a-InGaZnO (In:Ga:Zn = 3:1:2), 96 O atoms, quenched, defect-free, sample ID 6
functional: r2SCAN
remark: such values missed their lab check; a learned potential made the glass
average magnitude of the ¹⁷O quadrupole coupling constant C_Q over all O atoms: 2.95 MHz
average magnitude of C_Q(¹⁷O) for the 27 O atoms bonded to 3 metals: 4.39 MHz
average magnitude of C_Q(¹⁷O) for the 67 O atoms bonded to 4 metals: 2.39 MHz

monoclinic HfO2 (P21/c), N on O's site next to interstitial H, charge -1, spin 1/2, on the O site with 3 Hf at a mean 2.08 Å, about C1 symmetry, nucleus: O with 4 Hf at 2.11 to 2.26 Å, 2.2 Å from the atom with the most spin
functional: r²SCAN on HSE06 geometries
remark: this charge is never the stable one; in a test radical the isotropic part was over 25% off the all-electron value
¹⁷O Fermi contact term: -5.59 MHz
electron–nuclear dipolar coupling constant T for ¹⁷O (A∥ = A$_{iso}$ + 2T): -5.49 MHz

bare Ru(0001), C atom (in CH3; bonded to 3 H, and to 3 Ru of the surface) of reacted Hf(MeCp)2Me(OMe) (split into C13H17HfO (on Ru) and CH3 (on Ru)), coverage 0.63 per nm²
functional: RPBE ΔSCF on r²SCAN+rVV10 geometries
remark: not checked against measurements; other products may be lower
core-level C 1s binding-energy shift (relative to C bonded to 3 H and Hf in gaseous Hf(MeCp)2Me(OMe), after adding the adsorbate-free surface's work function): 1.02 eV

m-phase HfO$_2$ (P21/c) containing lutetium at 12.5% and niobium at 12.5% of all cations, unstressed, disorder represented by a single Hf$_{24}$Lu$_4$Nb$_4$O$_{64}$ quasirandom cell
functional: HSE06
mean static k value at fixed strain: 18.6
lowest eigenvalue of the clamped static dielectric tensor: 15.3
intermediate principal static dielectric constant at constant strain: 19.2
largest eigenvalue of the static dielectric tensor at fixed strain: 21.4

monoclinic ZrO2 (P21/c), Si on Zr's site next to interstitial O, charge 0, atom: Si with 5 O at 1.66 to 1.80 Å, part of the defect
functional: r²SCAN ΔSCF
remark: such values missed their lab check; the frozen core may make Si's shifts 10 to 20% too large
Si 2p core-level shift with respect to Si_Zr in the 0 charge state: 0.05 eV
initial-state component of the Si 2p XPS chemical shift, referenced to silicon substituting for zirconium in the 0 charge state: 0.22 eV
core-hole screening contribution to the Si 2p binding-energy shift with respect to substitutional Si_Zr with charge 0: -0.17 eV

amorphous In-Ga-Zn oxide (In:Ga:Zn = 1:1:2), Zn atom (neighbours O at 1.94, 1.95 and 1.99 Å; nearest metal Ga at 2.94 Å; 1.75 Å from the defect) with the most spin in its sphere at an O vacancy (charge +1; the missing O was bonded to 1 In and 2 Zn; nearest metals Zn at 1.7 Å, Zn at 2.2 Å, In at 2.2 Å, Zn at 2.8 Å and In at 3.2 Å)
functional: LAK on r²SCAN geometries
remark: a learned potential made the glass; it may ionize in a larger cell; this form is never the stable one in HSE06
s contribution to the local spin moment in the PAW sphere: 0.068 electrons
atomic p spin population (PAW sphere): 0.051 electrons
net spin of d character in the atom's projector augmented-wave sphere: 0.000 electrons

missing oxygen atom in an amorphous InGaZnO$_4$ network quenched at 270 K/ps, average over 3 sites, each O site surrounded by 2 In + 2 Zn
functional: HSE06
remark: a learned potential made the glass; not checked against measurements; the RPA puts such levels lower in energy; some of its traps are shallow in r2SCAN, and may ionise in a larger cell
(2+/0) thermodynamic transition level below the conduction band edge: -0.04 eV
+2/0 transition level below the conduction band, with both charges kept at one site: 0.20 eV

H-covered Si(001)-2×1 with rebonded SB steps, reaction Si2H6(g) + H* → SiH3* + SiH4(g) (exchange with a surface group; the molecule's Si atom gives one of its own H atoms to the leaving group, and takes the surface's) at a surface Si atom that is rebonded to a step, 4.73 nm² cell
functional: ωB97M-V//r²SCAN+rVV10 with a CCSD(T) cluster correction
remark: not checked against measurements
adsorption energy before reaction (negative if bound): -0.53 eV
overall reaction energy, from separated reactants to separated products: -0.33 eV
reaction energy ΔE, separated reactants → adsorbed products (before desorption): -0.61 eV
E$_{des}$ (product): 0.28 eV

Al(C2H5)3 adsorbed on Al/Co-terminated CoAl(110)
functional: rev-vdW-DF2
remark: some starts fell apart, so it may be short-lived
smallest bond length between Al of the adsorbate and Co of the surface: 2.46 Å
shortest bond from adsorbate Al to surface Al: 2.85 Å
smallest bond length between C of the adsorbate and Co of the surface: 2.11 Å
length of the longest Al-C bond within the adsorbed species: 2.46 Å
internal Al-H bond length of the adsorbate: 2.02 Å
d(C–C) in the adsorbate: 1.54 Å

AlCl3 adsorbed on a free monolayer of WS2, coverage 0.72 per nm², intact
functional: r²SCAN+rVV10
deformation energy of the surface: 0.02 eV
molecular deformation energy on adsorption: 0.28 eV
E$_{int}$ between the deformed adsorbate and surface: -1.02 eV
nonlocal dispersion component of E$_{ads}$: -0.36 eV
change in zero-point energy upon adsorption: 0.02 eV
highest adsorbate harmonic frequency: 573 cm-1

rutile TiO2 (P42/mnm), Al on Ti's site next to a vacancy of O, charge 0, spin 1/2, about C1 symmetry, nucleus: Ti with 6 O at 1.86 to 2.04 Å, 2.8 Å from the atom with the most spin
functional: DD-PBE0 on HSE06 geometries
spin density integrated over the atom's Voronoi cell: 0.186 electrons

ScAu$_2$ (I4/mmm), r2SCAN-relaxed structure
functional: r²SCAN+SOC
Sharvin conductance per unit area through the (001) plane: 0.378 ×10¹⁵ S/m²
Sharvin conductance per unit area through the (100) plane: 0.445 ×10¹⁵ S/m²
Sharvin conductance per unit area through the (110) plane: 0.491 ×10¹⁵ S/m²
Sharvin conductance per unit area through the (101) plane: 0.452 ×10¹⁵ S/m²
Sharvin conductance per unit area through the (111) plane: 0.480 ×10¹⁵ S/m²

gas-phase dissociation TaF5(PH3)⁺ (in loosely held pieces) → TaF5⁺ + PH3
functional: ωB97M-V//ωB97X-D3(BJ)
remark: not checked against measurements
fragmentation energy at 0 K: 4.08 eV

the gas-phase reaction WFCl5 → WCl5 + F
functional: CCSD(T)//PBE0-D3(BJ)
remark: spin-orbit coupling is treated only roughly
bond dissociation energy at 298 K (as an enthalpy): 358.8 kJ mol⁻¹

Mg-doped wurtzite ZnO with Mg on 25% of cation sites, filling adjacent (0001) planes one after another, fully relaxed Zn$_{36}$Mg$_{12}$O$_{48}$ supercell, single-domain
functional: LDA
remark: not checked against measurements
33 component of the piezoelectric stress tensor e: 1.43 C m⁻²
31 component of the piezoelectric stress tensor e: -0.65 C m⁻²
15 component of the piezoelectric stress tensor e: -0.51 C m⁻²
substrate-clamped piezoelectric coefficient (e$_{31}$,f): -1.42 C m⁻²

OH-terminated hexagonal La$_2$O$_3$(0001) at a coverage of 10.0 OH nm⁻², full inhibitor layer of aniline (bound by aniline + OH* → C6H6N* + H2O), A = 1.20 nm², θ = 3.3 molecules nm⁻²
functional: r²SCAN+rVV10
remark: this method missed its lab check on layers' densities and losses; sensitive to the site; the full layer is unfavourable at 200 °C and 100 Pa; the slab has a lower form
mean reaction energy per molecule: 0.36 eV
ΔE$_r$ of re-attaching the weakest-held molecule: 0.69 eV

Ge-Si bond oxidation in an aqueous medium with H$_2$O$_2$ as the oxidizing agent (SiGe represented by a GeH(SiH$_3$)(OH)-SiH$_3$ cluster), reactants plus 3 explicit H2O, etchant conc. 1 M, multistep oxidative route
functional: r²SCAN-D4/SMD//B3LYP-D4
remark: this method missed its lab check; ωB97M-V's barriers for Ge and SiGe are far above those from measured etch rates
ΔG‡ at 25 °C (maximum rise in G from the reactants or any prior minimum): 69.1 kJ mol⁻¹
log10 of the Eyring rate constant per bond (s⁻¹) at 25 °C and 1 M etchant: 0.7

TiF4 adsorbed on amorphous SiO2 with 4.1 OH per nm², coverage 0.69 per nm², intact
functional: r²SCAN+rVV10
remark: one small patch, and a learned potential made the glass; the surface is metastable, as it has a lower form
Bader charge on the adsorbate (net, positive for electron loss): -0.12 e
adsorption-induced vacuum level shift: 0.89 eV

carborundum (P6$_3$mc), substitutional B on the C site at the C-core vacancy-type Frank partial, polytype 4H, Burgers vector b = 1/4[0001], line sense ⟨11-20⟩, fault lying in (0001), best core structure located, defects 12.3 Å apart along the core
functional: r2SCAN
remark: this method missed its lab check in Si
segregation energy to the dislocation with E$_F$ at VBM + 0.57 eV, sign chosen so that positive means attraction: 3.38 eV
segregation energy to the dislocation with E$_F$ at VBM + 1.74 eV, sign chosen so that positive means attraction: 2.07 eV

platinum monosilicide (Pnma), freestanding (010) thin film (t = 0.54 nm), 3-layer slab
functional: RPBE on rescaled r²SCAN geometries
remark: this method missed its lab check on elements' work functions
WF: 4.73 eV

wurtzite GaN co-doped with Ca (16.7% of cation sites) and Ti (16.7% of cation sites), stress-free, Ga$_{32}$Ca$_8$Ti$_8$N$_{48}$ SQS supercell, one configuration, monodomain
functional: HSE06
remark: not checked against measurements
C11: 266 GPa
C12: 125 GPa
C13: 106 GPa
C33: 243 GPa
C44: 72 GPa

MoOCl$_2$_ads on molybdenum (111)
functional: rev-vdW-DF2
remark: this method missed its lab check on binding energies
adsorption free energy in the harmonic approximation at 200 °C and 10 Pa: -5.07 eV
adsorption free energy in the harmonic approximation at 300 °C and 10 Pa: -4.77 eV
adsorption free energy in the harmonic approximation at 400 °C and 10 Pa: -4.47 eV

H transfer from adsorbed Hacac to the Ir(211) surface to form adsorbed acetylacetonate, Hacac: acetylacetone (enol), acac: acetylacetonate
functional: RPBE//rev-vdW-DF2
forward activation barrier from the adsorbed reactant: 0.77 eV
TS energy vs. gas-phase reactant: -0.03 eV

bare W(110) surface, MoF6 adsorbed on a full inhibitor layer of 3-hexyne (bound by hexyne → C6H9* + ½ H2; 3.4 per nm²), simulation cell cross-section 1.48 nm²
functional: r²SCAN+rVV10
remark: not checked against measurements; the adsorbed precursor is ionized, so this holds only at about one per cell
E$_{ads}$ of the molecule (negative = bound): -1.33 eV